{"compound": "A15 Nb3Sn", "space_group": "Pm-3n", "system": "at 3 GPa", "method": "DFT-PBEsol", "lattice constant a [Å]": 5.230, "density [g/cm³]": 9.227, "mean distance to the nearest neighbour [Å]": 2.692, "shortest distance from Sn to its first shell of neighbours [Å]": 2.924, "longest distance from Sn to its first shell of neighbours [Å]": 2.924, "change in volume [%]": -1.644, "observed": "Nb3Sn (A15, Pm-3n) at ambient pressure: a = 5.293 Å (298 K); Nb3Sn (Cr3Si type, Pm-3n) at ambient pressure: density 8.95 g/cm³"}